Calculations on the reaction O-H* + Ru(EtCp)(NC4H4) → O-Ru(EtCp)* + pyrrole (Ru(EtCp)(NC4H4) = (ethylcyclopentadienyl)(pyrrolyl)ruthenium) at a full inhibitor layer of bis(dimethylamino)dimethylsilane (bound by SiMe2(NMe2)2 + H* → SiC4H12N* + C2H7N; 2.1 per nm²), less one molecule per cell, on amorphous SiO2 with 4.1 OH per nm² (1.45 nm² cell, gas at 10 Pa) with transition-state theory on rev-vdW-DF2//r2SCAN+rVV10 (remark: not checked against measurements; one patch of a glass that a learned potential made; the reference layer relaxed to a lower form; the slab has a lower form; with estimated vibrations) yield a Arrhenius activation energy of desorption of the gaseous product (250 °C) of 0.93 eV and a log10 of the rate constant of desorption of the gaseous product in s⁻¹ (250 °C) of 8.7.